We ran DD-PBE0 on HSE06 geometries on a complex of substitutional Y on the Al site and substitutional Zr on the Al site (YAl–ZrAl) in α-alumina (R-3c) (charge -1, spin 1, about C1 symmetry, nucleus: O with 3 Al at 1.82 to 2.06 Å and 1 Y at 2.23 Å, 3.34 Å from the atom with the most spin) and found that its ¹⁷O Fermi contact term is -4.81 MHz, its A_dip(¹⁷O) (A∥ = A_iso + 2A_dip) is -1.45 MHz, its ¹⁷O quadrupole coupling constant is 3.22 MHz and its site spin magnetisation (Voronoi-cell integration) is 0.040 electrons.